Calculated properties

Ni₅Pt₂Si₃ in #36 by r²SCAN => states at Fermi level with spin-orbit coupling 0.51 per eV per atom, cohesive energy with spin-orbit coupling 5.18 eV/atom
In₄SnTe₃ in #140 by r2SCAN+rVV10 => states at Fermi level with spin-orbit coupling 0.07 per eV per atom
AlMn₂W in #123 by r²SCAN => states at Fermi level with spin-orbit coupling 0.46 per eV per atom, cohesive energy with spin-orbit coupling 4.47 eV/atom
IrZnIn in Pmmm by r²SCAN => states at Fermi level with spin-orbit coupling 0.29 per eV per atom
Mo₄VW₅ in #123 by r²SCAN => states at Fermi level with spin-orbit coupling 0.44 per eV per atom
BiGa₂Pt₂ in #139 by r²SCAN => states at Fermi level with spin-orbit coupling 0.40 per eV per atom
ScTa2Ru5B2 in Cmmm by r²SCAN => states at Fermi level with spin-orbit coupling 0.34 per eV per atom, cohesive energy with spin-orbit coupling 6.84 eV/atom
Mn₄MoTa in #216 by r²SCAN => states at Fermi level with spin-orbit coupling 0.97 per eV per atom
Al₅IrNiSr in #44 by r²SCAN => states at Fermi level with spin-orbit coupling 0.39 per eV per atom
BPdTa in #63 by r²SCAN => states at Fermi level with spin-orbit coupling 0.35 per eV per atom
YPu2F8 in C2/m by r²SCAN => states at Fermi level with spin-orbit coupling 0.73 per eV per atom
La2Ni3ZnSn4 in P-4m2 by r²SCAN => states at Fermi level with spin-orbit coupling 0.46 per eV per atom